Computed values

Calculations on a (110)-oriented surface of Ru2FePb (Fm-3m, No. 225) (thickness t = 8.8 Å) with DFT (r2SCAN) yield a density of states within about 0.2 eV of the Fermi level of 0.716 states/eV per atom, a spin polarisation near the Fermi level of 7.58 % and a largest spin moment on one atom of 3.315 μB. With rev-vdW-DF2, we obtain for the (100) surface of Pd2GeSi (Pmn21) (5.2 Å film) a density of states within about 0.2 eV of the Fermi level of 0.369 states/eV per atom. Calculations on the (010) surface of HfZr2Ni3Al3 (Amm2) (11.8 Å film) with DFT-PBE yield a density of states within about 0.2 eV of the Fermi level of 0.635 states/eV per atom. With DFT-PBE, we obtain for the (100) surface of CoCdAs (P4/nmm) (8.0 Å film) a density of states within about 0.2 eV of the Fermi level of 0.597 states/eV per atom and a largest spin moment on one atom of 0.000 μB. Calculations on a (110)-oriented surface of MnCoAl2 (P4/mmm, No. 123) (thickness t = 5.9 Å) with DFT-PBEsol yield a density of states within about 0.2 eV of the Fermi level of 0.889 states/eV per atom, a spin polarisation near the Fermi level of -21.91 % and a largest spin moment on one atom of 2.866 μB. Calculations on a (110)-oriented surface of B19 TiAu (Pmma, No. 51) (thickness t = 6.1 Å) with DFT-PBEsol yield a density of states within about 0.2 eV of the Fermi level of 1.090 states/eV per atom, a spin polarisation near the Fermi level of 22.32 % and a largest spin moment on one atom of 0.898 μB. With PBE+D3(BJ), we obtain for PdNb2S6 (C2/m, No. 12) a density of states within about 0.2 eV of the Fermi level of 0.166 states/eV per atom. With DFT-PBEsol, we obtain for the (110) surface of FeCo (Pm-3m) (11.9 Å film) a density of states within about 0.2 eV of the Fermi level of 0.683 states/eV per atom, a spin polarisation near the Fermi level of -53.36 % and a largest spin moment on one atom of 2.832 μB.